Calculated properties

1. rhombohedral Y3VO6 (space group R3): CHGNet 0.3.0 (machine-learned potential) (remark: without LO-TO splitting) maximum zone-center phonon frequency (no LO-TO splitting) 569 1/cm
2. PbCd6S7 (space group R3m): PET-OMat-S (machine-learned potential) (remark: without LO-TO splitting) maximum zone-center phonon frequency (no LO-TO splitting) 286 1/cm
3. monoclinic Hg2InGa4 (space group C2/m): PET-MAD-S 1.6 (machine-learned potential) (remark: without LO-TO splitting) maximum zone-center phonon frequency (no LO-TO splitting) 201 1/cm
4. orthorhombic NaCa2BiO5 (space group Immm): MACE-MPA-0 (machine-learned potential) (remark: without LO-TO splitting) maximum zone-center phonon frequency (no LO-TO splitting) 679 1/cm